Calculated properties

compound & space group & case & theory & remark & result \\
\hline
amorphous HfO$_{2}$ film surface with an areal OH density of 6.7/nm² & - & reaction O-H* + Hf(MeCp)2Me2 → O-Hf(MeCp)Me2* + MeCpH (Hf(MeCp)2Me2 = dimethylbis(methylcyclopentadienyl)hafnium) at a full inhibitor layer of (dimethylamino)trimethylsilane (bound by SiMe3(NMe2) + H* → SiC3H9* + C2H7N; 2.5 per nm²), less one molecule per cell,, surface cell area 1.19 nm² & r²SCAN+rVV10 & not checked against measurements; one patch of a glass that a learned potential made & transition-state energy relative to the separated reactants 1.59 eV; barrier height measured from the adsorbed state 2.65 eV; ΔE$_{TS}$ = E$_{TS}$(with inhibitor) − E$_{TS}$(without inhibitor), best site on each surface 1.64 eV; adsorbed-product state energy with respect to the isolated reactants -0.58 eV; energy of the separated products relative to the separated reactants -0.02 eV \\
amorphous InGaZnO4 of low density (4.75 g/cm³) & - & Ga atom (bonded to 4 O; 2.68 Å from the defect) at an O vacancy (charge +2; the missing O was bonded to 2 In and 1 Ga; nearest metals In at 2.1 Å, In at 2.3 Å, Ga at 2.7 Å, Ga at 3.3 Å and Ga at 3.9 Å) & LAK on r²SCAN geometries & such values missed their lab check; a learned potential made the glass & ⁷¹Ga QCC (C_Q) 13.9 MHz \\
CC(O)CCO* on Mo(321) & - & - & RPBE//rev-vdW-DF2 & the same calculation in rev-vdW-DF2 missed its lab check & ΔE$_{form}$ with CH$_{4}$, H$_{2}$O and H$_{2}$ gases as the energy reference 5.42 eV \\
clean Ru(0001) & - & Cl atom (bonded to 3 Ru of the surface) of reacted AlMeCl2 (split into CH3AlCl (on Ru) and Cl (on Ru)), adsorbed at a surface density of 0.99 × 10¹⁴ per cm² & RPBE ΔSCF on r²SCAN+rVV10 geometries & its lab check passed, but had no case like this; other products may be lower & binding energy E$_{b}$ of the chlorine 2p3/2 level with respect to the Fermi energy after calibration to one experimental line 198.90 eV \\
clean Rh(111) & - & surface Rh atom (bonded to 9 Rh, and to O of the adsorbate; level with the adsorbate-free surface's top heavy atom; one of 2 alike) beside intact adsorbed CF3COOH, adsorbed at a surface density of 1.01 × 10¹⁴ per cm² & r²SCAN+rVV10 & - & shortest Rh–Rh bond length 2.65 Å; largest bonded Rh–Rh distance 2.76 Å; r(Rh_surf–O_ads) 2.19 Å \\
aqueous association reaction BiF$_{2}$(H$_{2}$O)$_{5}$⁺ + F⁻ = BiF$_{3}$(H$_{2}$O)$_{2}$⁰ + 3 H$_{2}$O & - & - & ωB97M-V/SMD//B3LYP-D4 with no outer waters & this method missed its lab check; the method's mean absolute error on like measurements is 8.1 log units & binding constant expressed as log10 K at 25 °C 20.0; ΔG° of reaction at 25 °C -114.2 kJ mol⁻¹ \\
aqueous conversion of [VO(C6H7O7)(OH)(H2O)]⁺ (distorted octahedral, singlet, ligand bound by 1 alcohol O and 2 carboxyl O, protonated at carboxyl O ×3) to [VO(C6H6O7)(H2O)2]⁺ (octahedral, singlet, ligand bound by 1 alcohol O and 2 carboxyl O, protonated at carboxyl O ×2) & - & balanced by liquid water; ligand, in any protonation state: citrate & PBE0-D3(BJ)/SMD//B3LYP-D4 with no outer waters & not checked against measurements & standard Gibbs free energy change at 25 °C 7.6 kJ mol⁻¹ \\
amorphous In-Ga-Zn oxide (In:Ga:Zn = 3:1:1) & - & O atom (bonded to 2 In and 1 Zn; 3.08 Å from the defect) at an O vacancy holding one H (charge -1; as H on metal; the missing O was bonded to 3 In and 1 Ga; nearest metals Ga at 1.4 Å, In at 2.0 Å, In at 2.5 Å, In at 3.6 Å and Ga at 3.9 Å) & LAK on r²SCAN geometries & such values missed their lab check; a learned potential made the glass; metals trap two of the electrons, and in HSE06 such forms are almost never as stable as charge +1 & ¹⁷O NMR quadrupolar coupling parameter C_Q 4.45 MHz \\
W-site Si at the commensurate WSi$_{2}$(110)/TaN(0001) heterointerface, with tetragonal WSi$_{2}$ and Ta-terminated TaN of WC type & - & TaN strained 3.1% and 2.3% to fit a 4:9 surface-cell match at 0.2°, antisite density one per 0.71 nm² & RPBE & the same calculation in r2SCAN missed its lab check; an idealized interface, with no sites tried inside the TaN; the conductor would break within itself first & Rice–Wang strengthening energy per antisite atom on the TaN fracture surface (positive if strengthening, negative if embrittling) -1.21 eV \\
a free-standing (101) film of 5 cation layers cut from tetragonal (P42/nmc) ZrO2 & - & indexed on a 3.6 × 3.6 × 5.2 Å cell, with 1 × (O added as a peroxide) on each face per 45 Å² cell & r²SCAN+rVV10 & not checked against measurements & mean cation Bader charge Q$_{B}$ in cation layer 1 from the surface, averaged over the upper and lower faces 2.67 e; mean cation Bader charge Q$_{B}$ in cation layer 2 from the surface, averaged over the upper and lower faces 2.69 e; mean cation Bader charge Q$_{B}$ in cation layer 3 from the surface, averaged over the upper and lower faces 2.69 e \\
the reaction CH3C(CH)NC* → CH3C(C)NC* + H* on Ni(111) & - & - & harmonic transition-state theory on rev-vdW-DF2 & this method missed its lab check on barriers & log10(k$_{1}$/s⁻¹), forward step, T = 200 °C 10.2; log10(k$_{1}$/s⁻¹), forward step, T = 300 °C 10.7; log10(k$_{1}$/s⁻¹), forward step, T = 400 °C 11.0; log10 k$_{b}$ (s⁻¹ per site, unit coverages) at 300 °C 8.1 \\
α-quartz silicon(IV) oxide & P3$_{2}$21, #154 & Si-site Zr & DD-RSH-CAM & less sure for a partly filled d or f shell; the carriers may be the host's own; the host's gap may be too wide & (0/2-) CTL above the VBM 9.40 eV; (0/2-) CTL below the CBM 1.53 eV \\